Simulation summary

GaAs [F-43m] (in biaxial tension in (111), equal strains in the plane, free along its normal) was studied in DFT (r2SCAN), where its in-plane normal stress in the [1-10] direction at the highest stress (tensile positive, compressive negative) equals 12.9 GPa, its in-plane normal stress σ ⊥ [1-10] at σ_max (+ for tension) equals 12.9 GPa, its shortest interatomic distance d(Ga–As) at the highest stress for pairs that were neighbours before straining equals 2.44 Å and its largest separation of initially neighbouring gallium and arsenic atoms at the highest stress reached equals 2.85 Å.

Within HSE06 on r2SCAN geometries, an O atom (bonded to 1 In and 2 Zn; 3.47 Å from the defect) at an O vacancy holding one H (charge +1; as H on metal; the missing O was bonded to 1 In, 1 Ga and 2 Zn; nearest metals Ga at 1.9 Å, Zn at 2.4 Å, Zn at 2.5 Å, In at 2.8 Å and Ga at 3.3 Å) in amorphous InGaZnO4 (cooled at 270 K/ps) (remark: such values missed their lab check; a learned potential made the glass) is found to have a C_Q(¹⁷O) of 5.23 MHz.

Within r2SCAN+rVV10, Al at an interstitial site (Al_i) in alpha-GeTe [R3m, No. 160] (remark: the guest may have taken a host atom's site; this charge state isn't settled) is found to have a nearest-neighbour distance d_NN of Al (neighbour: Ge), charge -1 of 2.48 Å.

a SrTiO3–BaZrO3 perovskite superlattice with (001) orientation (2 and 2 cation planes in turn, stress-free, space group Pc, pseudocubic axes a ≤ b) was studied in r2SCAN+rVV10 (remark: this method missed its lab check; the cell is polar, so this may be a frozen ferroelectric's response; omits the quantum motion that keeps real SrTiO3 non-polar), where its soft-mode frequency along the a axis equals 217 cm-1, its soft-mode frequency (E ∥ b) equals 217 cm-1, its soft-mode frequency along the c axis equals 190 cm-1, its ratio of the soft-mode dielectric strength to the ionic permittivity along a equals 0.07, its soft-mode fraction of the ionic dielectric constant along b equals 0.07 and its fraction of the c-axis ionic permittivity due to the soft mode equals 0.32.

Within PBE0-D3(BJ)//ωB97X-D3(BJ), the gas-phase dissociative electron attachment e⁻ + MoCl4(OtBu) → MoCl3(OtBu)⁻ + Cl (remark: not checked against measurements) is found to have an E_th (thermochemical, 0 K) of 0.25 eV.

Within r2SCAN+rVV10, monoclinic (P21/c) ZrO2 with Ge on 6.25% of the cation sites (clamped to the polar phase's (001) plane at 0% biaxial strain, in its own lowest orientation, one quasi-random Zr30Ge2O64 cell) (remark: not checked against measurements) is found to have a direction-averaged clamped-strain static permittivity of 20.3, a static ε^S_33 in the film frame, long axis along the normal and twofold axis in the plane of 16.9, a mean optical dielectric constant of 4.89, a lowest principal low-frequency permittivity at constant strain, electronic plus ionic of 16.8, an intermediate principal low-frequency dielectric constant at constant strain, ionic plus electronic of 21.9 and a highest principal static relative permittivity at constant strain of 22.2.

The reaction SiHCl3(g) → SiHCl2* + Cl* (dissociative adsorption; the two halves go to the two atoms of one dimer) at whichever two nearby dimer atoms give the lowest path (bare Ge and bare Ge) on clean Si(001) (2×1) with two atomic layers of Ge on top (A = 2.36 nm² per surface cell) was studied in transition-state theory on HSE06-D3(BJ)//r2SCAN+rVV10 (remark: r2SCAN+rVV10 missed its lab check on barriers), where its log10 of the gas-surface reaction rate in s⁻¹ per free site at a reactant gas pressure of 1 Torr and 400 °C equals 1.4, its log10 of the gas-surface reaction rate in s⁻¹ per free site at a reactant gas pressure of 1 Torr and 600 °C equals 1.3, its log10 of the gas-surface reaction rate in s⁻¹ per free site at a reactant gas pressure of 1 Torr and 800 °C equals 1.3, its log10 of the gas-surface reaction rate in s⁻¹ per free site at a reactant gas pressure of 1 Torr and 1000 °C equals 1.4, its log k (base 10, s⁻¹) referenced to the adsorbed state, T = 400 °C equals 8.7 and its log k (base 10, s⁻¹) referenced to the adsorbed state, T = 600 °C equals 9.3.

A Br-on-O substitution (Br_O) in triclinic ordered Hf0.5Zr0.5O2 [P-1, No. 2] (ordered alloy, Wyckoff 2i, site environment 1 Hf + 2 Zr + 1 O, d_avg = 2.20 Å) was studied in hybrid DFT (HSE06) (remark: this method missed its lab check on levels), where its FWHM at 300 K of the luminescence from hole capture by a centre of charge 0 equals 0.58 eV.

Within ωB97M-V/C-PCM//B3LYP-D4, the cleavage of the Si–N bond of the silicon nitride cluster model Si(NHSiH3)(OH)2-NHSiH3 by HF in aqueous solution (3 additional explicit water molecules, 1 M etchant, associative mechanism) (remark: this method missed its lab check; another path, with a much lower barrier, may be taken instead; ωB97M-V's Si-N barriers are far below those from measured etch rates) is found to have a ΔG‡(25 °C, largest rise from reactants or any earlier minimum) of 57.2 kJ/mol and a base-10 logarithm of the per-bond Eyring rate in s⁻¹ at 25 °C and an etchant concentration of 1 mol L⁻¹ of 2.8.

Within DFT (r2SCAN), W at the coincidence interface of Ru(0001) with Al-terminated α-Al2O3(0001) (one solute atom per 0.76 nm², matched at 3:1 surface cells, rotated by 30°, Al2O3 strained by -1.6% and -1.6%) (remark: this method missed its lab check; an idealized interface, with no sites tried inside the Al2O3; the cell's two interfaces act on each other across the thin layer) is found to have a Rice-Wang ΔW_sep per solute, solute retained on the cleaved Ru surface (< 0 embrittling) of 0.05 eV and a ΔW_sep per unit area, solute staying with the Ru slab on separation of 0.01 J m-2.

H3PO4 attack on a Ga(OH)2(H2O)-OGa(OH)2(H2O) cluster representing Ga2O3 with Ga–O bond rupture in aqueous medium (microsolvated by 3 extra waters, 1 mol/L etchant, metal binds the entering ligand first) was studied in ωB97M-V/SMD//B3LYP-D4 (remark: this method missed its lab check; includes the metal's uptake of water; the metal may hold too few waters; forms with a further bridge, which can be much lower, were left out), where its ΔG(separated reactants → reactant complex) at 25 °C equals -6.0 kJ/mol, its Gibbs free energy change at 25 °C from the separated reactants to transition state 1 (Ga-O bond-forming step) equals 5.4 kJ/mol, its Gibbs free energy change from the separated reactants to the bond-intact intermediate bearing a new non-water ligand on the metal center at 25 °C equals -43.8 kJ/mol, its G_rel(TS2) at 25 °C (Ga–O bond rupture, isolated reactants = 0) equals -8.7 kJ/mol and its relative Gibbs energy of the post-reaction complex (25 °C, separated reactants as zero) equals -23.2 kJ/mol.

gaseous ReS2⁺ (triplet, cation of: rhenium disulfide) was studied in r2SCAN-D4//ωB97X-D3(BJ) (remark: the singlet is spin-contaminated, so the true gap may differ much; a ground state's spin is unsure), where its singlet–triplet electronic energy gap (E_S − E_T) equals 0.11 eV.